At the GGA-PBEsol level, the (100) facet of orthorhombic GdTiO3 (11.2 Å film) (remark: doubtful) shows a surface energy of 1.3 J m-2. At the HSE12 level, Mn incorporated on the Hf sublattice in HfPt3Pd4 (space group C2/m, no. 12) (1 in 4) shows a density of states within about 0.4 eV of the Fermi energy of 0.480 states/eV per atom, a spin polarization ratio near the Fermi energy of -19.54 %, a net spin magnetisation per cell of 7.25 μB and a largest single-site spin moment (m_max) of 4.502 μB. At the SOGGA level, a neutral Sn self-interstitial in SnCl2 (stannous chloride) (space group C2/m, no. 12) (27-atom cell, Cl-rich) (remark: doubtful: it includes the strain energy of another functional's geometry) shows an E_f of 3.9 eV. At the HISS level, the (100) facet of In5GaAs2Sb4 (space group C2, no. 5) (6.7 Å film) shows an E_vac − E_VBM of 5.3 eV. At the HSE level, a film, in (100) orientation, of Co3PtPd2 (about 11 Å thick (on the ordered crystal's own axes), with Cu for the outermost Pd) shows an E_vac − EF of 4.0 eV. According to DFT-LDA, neutral antisite In on the Te sublattice in indium monotelluride-II (32-atom cell, In-rich) (remark: doubtful: it includes the strain energy of another functional's geometry) has an E_f of 0.2 eV. According to HSE, a neutral Rh vacancy defect (site 2 of 3) in Mo3Rh5 (space group Amm2, no. 38) (32-atom cell) has a density of states within about 0.4 eV of the Fermi energy of 0.609 states/eV per atom. At the PET-OMAD-S (machine-learned potential) level, LaGa (space group Cmcm, no. 63) shows a V/N of 24 Å³/atom. According to TM, vanadium incorporated on the W sublattice in Nb3WMo4 (space group P4/mmm, no. 123) (1 in 4) has a density of states within about 0.4 eV of the Fermi energy of 0.621 states/eV per atom. At the WC level, ZrNbCu2Si4 (space group P4mm) shows a density of states within about 0.4 eV of the Fermi energy of 0.220 states/eV per atom. At the r²SCAN+rVV10 level, the (100) facet of SrCuNiF6 (space group C2, no. 5) (5.4 Å film) shows a magnetic moment of 0.3 Bohr magnetons per atom. According to HSE, the (110) facet of Co4AgAl5 (space group P4/mmm, no. 123) (4.0 Å film) (remark: doubtful: it includes the strain energy of another functional's geometry) has a surface energy of 2.2 J m-2. At the HSE level, the (001) facet of HfCoSi2 (space group Cmcm, no. 63) (13.6 Å film) shows a density of states within about 0.2 eV of the Fermi energy of 0.325 states/eV per atom. According to vdW-DF-cx, BaMg11Zn (space group P-1) has a density of states within about 0.4 eV of the Fermi energy of 0.464 states/eV per atom. At the GGA-PBEsol level, a neutral Hf vacancy (site 3 of 3) in Hf3NbAl2C2 (space group P3m1) (32-atom cell, from the pure elements) shows an E_f of 6.1 eV. According to r²SCAN, Ti incorporated on the Hf sublattice in HfMn (space group Fd-3m, no. 227) (1 in 12) (remark: doubtful: the cells may be in different spin or electronic states, so their differences needn't come from the stated change) has a cell length a of 11.88 Å, a mean distance between the dopant and its 14 nearest neighbours of 3.066 Å and a relative change in volume per atom of 9.770 %.